Calculations on the gas-phase reaction Cu(mmp)2 → Cu(mmp) + mmp (mmp: 1-methoxy-2-methyl-2-propoxo) with ωB97M(2)//PBE0-D3(BJ) (remark: not checked against measurements) yield a bond dissociation energy at 298 K (as an enthalpy) of 319.4 kJ/mol. Calculations on the gas-phase reaction CoCp(CO)(py) → CoCp(py) + CO (py: pyridine) with PBE0-D3(BJ) (remark: this method missed its lab check; a ground state's spin is unsure) yield a bond dissociation energy at 298 K (as an enthalpy) of 118.1 kJ/mol and a ΔS_rxn at 298 K and 1 bar of 138 J/(mol K). Calculations on the gas-phase reaction AlCl2(NHEt) → AlCl2 + NHEt with ωB97M-V//PBE0-D3(BJ) (remark: not checked against measurements) yield a bond dissociation energy at 298 K (as an enthalpy) of 421.8 kJ/mol, a ΔG (298 K, 1 bar) of 370 kJ/mol, a ΔG (500 K, 1 bar) of 333 kJ/mol and a ΔG (700 K, 1 bar) of 296 kJ/mol. With r2SCAN-D4//PBE0-D3(BJ), we obtain for the gas-phase reaction Y(acac)3 → Y(acac)2 + acac (acac: acetylacetonato) (remark: not checked against measurements; the functionals disagree widely) a bond dissociation energy at 298 K (as an enthalpy) of 465.2 kJ/mol. Calculations on the gas-phase reaction SiH3(SiMe3) → SiH3 + SiMe3 with PBE0-D3(BJ) yield a bond dissociation energy at 298 K (as an enthalpy) of 317.0 kJ/mol and a ΔS_rxn at 298 K and 1 bar of 163 J/(mol K). Calculations on the gas-phase reaction Ga(NEtMe)3 → Ga(NEtMe)2 + NEtMe with CCSD(T)//PBE0-D3(BJ) (remark: not checked against measurements) yield a bond dissociation energy at 298 K (as an enthalpy) of 317.5 kJ/mol. Calculations on the gas-phase reaction YCp2F → YCp2 + F with ωB97M-V//PBE0-D3(BJ) (remark: not checked against measurements) yield a bond dissociation energy at 298 K (as an enthalpy) of 668.1 kJ/mol, a ΔG (298 K, 1 bar) of 631 kJ/mol, a ΔG (500 K, 1 bar) of 604 kJ/mol and a ΔG (700 K, 1 bar) of 578 kJ/mol. With ωB97M(2)//PBE0-D3(BJ), we obtain for the gas-phase reaction Ru(C6H6)(dmbd) → Ru(C6H6) + dmbd (dmbd: 2,3-dimethylbutadiene) (remark: not checked against measurements; far from the other functionals) a bond dissociation energy at 298 K (as an enthalpy) of 400.7 kJ/mol. Calculations on the gas-phase reaction SiMe3Br → SiMe3 + Br with PBE0-D3(BJ) yield a bond dissociation energy at 298 K (as an enthalpy) of 411.5 kJ/mol and a ΔS_rxn at 298 K and 1 bar of 138 J/(mol K). With CCSD(T)//PBE0-D3(BJ), we obtain for the gas-phase reaction TaHCl4 → TaHCl3 + Cl a bond dissociation energy at 298 K (as an enthalpy) of 381.7 kJ/mol. With r2SCAN-D4//PBE0-D3(BJ), we obtain for the gas-phase reaction Zn(NMe2)(OiPr) → Zn(NMe2) + OiPr (remark: not checked against measurements) a bond dissociation energy at 298 K (as an enthalpy) of 341.8 kJ/mol. With PBE0-D3(BJ), we obtain for the gas-phase reaction MoCl2(OH)3 → MoCl(OH)3 + Cl a bond dissociation energy at 298 K (as an enthalpy) of 262.3 kJ/mol and a ΔS_rxn at 298 K and 1 bar of 131 J/(mol K).